Crystal  System  Method  Remark  Shortest bond length Zn-O [Å]  Longest bond length Zn-O [Å]
ZnO(0001) (wurtzite, hydroxylated, 5.6 bridging OH/nm²)  surface Zn atom (bonded to 4 O; 1.2 Å below the adsorbate-free surface's top heavy atom; one of 4 alike) beside reacted Si2Cl6 (split into Cl5Si2 (on O) and Cl (on Zn)), coverage 0.92 × 10¹⁴ cm⁻²  r²SCAN+rVV10  the slab has an unscreened polarization field; other products may be lower  1.97  1.99